Relaxed structures from a DFT study of the reaction H2O(g) + Cl* → OH* + HCl(g) (exchange with a surface group; the molecule's H atom bonds to the surface group's Cl atom, and the rest of the molecule stays on the surface) at a surface In atom on otherwise H-covered InN(0001)

They can include metastable forms and reference structures, such as a clean host or a free molecule. Learned potentials proposed many of the starting structures, and made any amorphous part.

A slab (B3ClF9H19In48N48O), relaxed in r2SCAN+rVV10 with the first 45 atoms held:
129
Lattice="12.2549 0 0 -6.1275 10.6131 0 0 0 27.5" pbc="T T F"
F 3.507 1.156 6
F 9.5 2.459 6
F -0.753 3.46 6
F -2.62 4.693 6
F 3.373 5.997 6
F 5.375 6.998 6
F 3.507 8.231 6
F -2.754 9.535 6
F -0.753 10.536 6
B 4.085 0 6.457
B -2.042 3.538 6.457
B 4.085 7.075 6.457
H 10.213 0 6.987
H 1.021 1.769 6.987
H 7.149 1.769 6.987
H 4.085 3.538 6.987
H 1.021 5.307 6.987
H 7.149 5.307 6.987
H -2.043 7.075 6.987
H -5.106 8.844 6.987
H 1.021 8.844 6.987
N 4.085 0 7.997
N 10.213 0 7.997
N 1.021 1.769 7.997
N 7.149 1.769 7.997
N -2.042 3.538 7.997
N 4.085 3.538 7.997
N 1.021 5.307 7.997
N 7.149 5.307 7.997
N -2.043 7.075 7.997
N 4.085 7.075 7.997
N -5.106 8.844 7.997
N 1.021 8.844 7.997
In 2.042 0 8.685
In 8.17 0 8.685
In -1.021 1.769 8.685
In 5.106 1.769 8.685
In 2.042 3.538 8.685
In 8.17 3.538 8.685
In -1.021 5.307 8.685
In 5.106 5.307 8.685
In -4.085 7.075 8.685
In 2.042 7.075 8.685
In -1.021 8.844 8.685
In 5.106 8.844 8.685
N 5.109 1.775 10.845
N 11.233 1.766 10.847
N 2.045 3.538 10.829
N 8.167 3.538 10.846
N -1.022 5.311 10.847
N -4.083 7.076 10.827
N 2.039 7.078 10.848
N -1.017 8.838 10.841
N 5.108 8.847 10.847
N -4.091 10.611 10.842
N 2.042 10.61 10.826
N 5.106 5.303 10.851
In 1.021 1.768 11.542
In 7.151 1.765 11.546
In 1.021 5.307 11.542
In 7.152 5.31 11.544
In -5.105 8.842 11.55
In -2.042 10.61 11.54
In 4.081 10.611 11.548
In -2.043 3.539 11.557
In 4.083 3.536 11.558
In -2.044 7.08 11.553
In 4.084 7.078 11.557
In 1.019 8.847 11.554
N 1.024 1.773 13.686
N 7.159 1.755 13.691
N -2.044 3.54 13.742
N 4.075 3.531 13.715
N 1.023 5.302 13.689
N 7.158 5.318 13.693
N -2.051 7.086 13.699
N 4.084 7.081 13.745
N -5.096 8.837 13.695
N 1.018 8.855 13.701
N -2.041 10.606 13.706
N 4.075 10.608 13.695
In 2.031 0.003 14.397
In 11.249 1.738 14.389
In 5.125 1.761 14.389
In 2.023 3.536 14.431
In 8.132 3.535 14.394
In -1.009 5.343 14.393
In 5.128 5.287 14.38
In 2.004 7.079 14.397
In -1.015 8.834 14.425
In 5.132 8.876 14.399
In -4.081 7.079 14.453
In 2.044 10.609 14.455
N 2.014 0.011 16.538
N 5.144 1.77 16.547
N 11.245 1.737 16.558
N 2.015 3.538 16.567
N 8.128 3.542 16.565
N -1.003 5.342 16.563
N 5.135 5.29 16.568
N -4.085 7.075 16.576
N 2.002 7.07 16.567
N -1.008 8.825 16.581
N 5.134 8.875 16.577
N 2.048 10.607 16.577
In -2.044 3.541 16.888
In 4.077 7.086 16.904
In -2.051 10.611 17.071
In 4.07 3.521 17.191
In 10.187 0.002 17.41
In 7.167 1.747 17.407
In 1.025 1.769 17.39
In 1.024 5.293 17.418
In 7.174 5.329 17.419
In -2.059 7.083 17.405
In -5.077 8.842 17.378
In 1.024 8.866 17.412
H 0.983 1.699 19.122
H 7.188 1.763 19.135
H 0.984 5.317 19.145
H 7.145 5.313 19.147
H -2.04 7.07 19.137
H 1.049 8.809 19.14
H -4.975 8.959 19.115
H 4.134 10.608 19.138
O 3.887 0.254 19.297
H 3.963 1.207 19.552
Cl 4.076 3.323 19.609
H -3.081 10.551 19.659

A slab (B3ClF9H19In48N48O), relaxed in r2SCAN+rVV10 with the first 45 atoms held:
129
Lattice="12.2549 0 0 -6.1275 10.6131 0 0 0 27.5" pbc="T T F"
F 3.507 1.156 6
F 9.5 2.459 6
F -0.753 3.46 6
F -2.62 4.693 6
F 3.373 5.997 6
F 5.375 6.998 6
F 3.507 8.231 6
F -2.754 9.535 6
F -0.753 10.536 6
B 4.085 0 6.457
B -2.042 3.538 6.457
B 4.085 7.075 6.457
H 10.213 0 6.987
H 1.021 1.769 6.987
H 7.149 1.769 6.987
H 4.085 3.538 6.987
H 1.021 5.307 6.987
H 7.149 5.307 6.987
H -2.043 7.075 6.987
H -5.106 8.844 6.987
H 1.021 8.844 6.987
N 4.085 0 7.997
N 10.213 0 7.997
N 1.021 1.769 7.997
N 7.149 1.769 7.997
N -2.042 3.538 7.997
N 4.085 3.538 7.997
N 1.021 5.307 7.997
N 7.149 5.307 7.997
N -2.043 7.075 7.997
N 4.085 7.075 7.997
N -5.106 8.844 7.997
N 1.021 8.844 7.997
In 2.042 0 8.685
In 8.17 0 8.685
In -1.021 1.769 8.685
In 5.106 1.769 8.685
In 2.042 3.538 8.685
In 8.17 3.538 8.685
In -1.021 5.307 8.685
In 5.106 5.307 8.685
In -4.085 7.075 8.685
In 2.042 7.075 8.685
In -1.021 8.844 8.685
In 5.106 8.844 8.685
N -1.019 1.764 10.842
N 2.042 3.539 10.83
N 8.165 3.541 10.841
N -1.019 5.314 10.841
N 5.106 5.302 10.85
N -4.083 7.078 10.827
N 2.038 7.075 10.848
N -1.021 8.84 10.847
N 5.111 8.845 10.847
N -4.089 10.612 10.845
N 2.043 10.611 10.825
N 5.106 1.772 10.85
In 10.211 -0.001 11.545
In 1.021 1.769 11.545
In 7.154 1.768 11.54
In -2.041 3.541 11.542
In 7.152 5.312 11.545
In 1.021 8.846 11.548
In 4.081 3.538 11.555
In 1.017 5.306 11.55
In -2.044 7.073 11.556
In 4.084 7.077 11.556
In -5.103 8.843 11.553
In -2.045 10.61 11.554
N 1.021 1.776 13.69
N 7.169 1.762 13.685
N -2.04 3.544 13.708
N 4.074 3.535 13.714
N 1.015 5.3 13.697
N 7.159 5.323 13.69
N -2.051 7.07 13.702
N 4.082 7.078 13.744
N -5.096 8.841 13.703
N 1.023 8.852 13.695
N -2.047 10.608 13.74
N 4.075 10.611 13.688
In 2.008 0.009 14.409
In 5.14 1.78 14.37
In 11.235 1.756 14.39
In 2.022 3.537 14.438
In 8.157 3.545 14.394
In -1.018 5.32 14.424
In 5.132 5.287 14.384
In 2.003 7.073 14.397
In -1.008 8.812 14.403
In 5.124 8.877 14.395
In 2.046 10.61 14.442
In -4.082 7.079 14.459
N 11.241 1.738 16.529
N 5.161 1.777 16.549
N 8.139 3.554 16.538
N 2.009 0.018 16.589
N 2.019 3.537 16.571
N -1.011 5.327 16.582
N 5.133 5.286 16.57
N -4.085 7.084 16.582
N 2 7.072 16.568
N -1.003 8.813 16.573
N 5.13 8.872 16.568
N 2.045 10.604 16.566
In 4.088 -0.001 16.927
In 4.077 7.082 16.905
In 10.208 3.528 17.036
In 4.065 3.524 17.229
In 10.199 0.008 17.372
In 1.002 1.792 17.404
In 7.188 1.764 17.367
In 1.018 5.293 17.422
In 7.178 5.321 17.405
In -2.062 7.068 17.415
In -5.091 8.826 17.417
In 1.032 8.865 17.406
H 10.237 0.051 19.112
H 0.763 1.815 19.125
H 7.421 1.861 19.1
H 1.003 5.325 19.149
H 7.184 5.269 19.134
H -2.029 7.108 19.144
H 1.026 8.848 19.137
H -5.13 8.887 19.145
O 9.978 3.168 19.282
H 9.101 2.784 19.471
H 10.627 2.547 19.646
Cl 4.094 3.217 19.587

A slab (B3ClF9H19In48N48O), relaxed in r2SCAN+rVV10 with the first 45 atoms held:
129
Lattice="12.2549 0 0 -6.1275 10.6131 0 0 0 27.5" pbc="T T F"
F 3.507 1.156 6
F 9.5 2.459 6
F -0.753 3.46 6
F -2.62 4.693 6
F 3.373 5.997 6
F 5.375 6.998 6
F 3.507 8.231 6
F -2.754 9.535 6
F -0.753 10.536 6
B 4.085 0 6.457
B -2.042 3.538 6.457
B 4.085 7.075 6.457
H 10.213 0 6.987
H 1.021 1.769 6.987
H 7.149 1.769 6.987
H 4.085 3.538 6.987
H 1.021 5.307 6.987
H 7.149 5.307 6.987
H -2.043 7.075 6.987
H -5.106 8.844 6.987
H 1.021 8.844 6.987
N 4.085 0 7.997
N 10.213 0 7.997
N 1.021 1.769 7.997
N 7.149 1.769 7.997
N -2.042 3.538 7.997
N 4.085 3.538 7.997
N 1.021 5.307 7.997
N 7.149 5.307 7.997
N -2.043 7.075 7.997
N 4.085 7.075 7.997
N -5.106 8.844 7.997
N 1.021 8.844 7.997
In 2.042 0 8.685
In 8.17 0 8.685
In -1.021 1.769 8.685
In 5.106 1.769 8.685
In 2.042 3.538 8.685
In 8.17 3.538 8.685
In -1.021 5.307 8.685
In 5.106 5.307 8.685
In -4.085 7.075 8.685
In 2.042 7.075 8.685
In -1.021 8.844 8.685
In 5.106 8.844 8.685
N -1.02 1.768 10.847
N 2.045 3.537 10.829
N 8.167 3.541 10.846
N -1.022 5.311 10.847
N 5.109 5.299 10.844
N -4.085 7.075 10.828
N 2.036 7.075 10.842
N -1.02 8.841 10.846
N 5.111 8.849 10.843
N -4.089 10.612 10.845
N 2.043 10.61 10.825
N 5.105 1.774 10.851
In 1.022 1.768 11.546
In 7.153 1.767 11.539
In 1.021 5.305 11.545
In 4.086 7.075 11.541
In 4.084 10.611 11.545
In -2.043 3.539 11.557
In 4.083 3.542 11.56
In 7.148 5.31 11.552
In -2.046 7.077 11.551
In -5.104 8.842 11.552
In 1.022 8.844 11.55
In -2.045 10.611 11.555
N 1.024 1.771 13.694
N 7.164 1.758 13.684
N -2.044 3.541 13.743
N 4.075 3.546 13.717
N 1.025 5.298 13.689
N 7.15 5.321 13.699
N -2.053 7.08 13.7
N 4.086 7.075 13.708
N -5.099 8.835 13.698
N 1.028 8.849 13.696
N -2.046 10.608 13.74
N 4.075 10.608 13.688
In 11.245 1.736 14.389
In 5.133 1.787 14.37
In 2.025 3.536 14.441
In 8.131 3.541 14.395
In -1.003 5.339 14.395
In 5.119 5.308 14.413
In 2.029 7.07 14.397
In -1.001 8.818 14.403
In 5.115 8.857 14.395
In -4.12 10.611 14.408
In 2.046 10.61 14.443
In -4.084 7.077 14.458
N 5.154 1.787 16.54
N 2.014 7.06 16.542
N 5.125 8.871 16.539
N 2.01 0.007 16.587
N 11.247 1.739 16.558
N 2.015 3.53 16.574
N 8.125 3.541 16.564
N -1.006 5.343 16.567
N 5.129 5.305 16.585
N -4.081 7.078 16.582
N -0.999 8.821 16.583
N 2.045 10.612 16.566
In 4.088 0.012 16.924
In 10.207 3.541 16.889
In 4.077 7.095 17.054
In 4.069 3.537 17.233
In 7.173 1.749 17.415
In 1.022 1.788 17.435
In 1.031 5.299 17.402
In 7.165 5.328 17.424
In -2.066 7.077 17.414
In 7.146 8.824 17.388
In 1.047 8.85 17.36
In 4.072 10.607 17.368
H 7.228 1.723 19.14
H 1.011 5.386 19.131
H -2.005 7.104 19.143
H 1.185 8.729 19.104
H 7.011 8.822 19.122
H 4.115 10.509 19.108
H 0.87 1.715 19.152
H 7.199 5.304 19.151
O 3.833 7.478 19.292
H 2.909 7.7 19.504
Cl 4.045 3.264 19.593
H 4.358 8.23 19.607
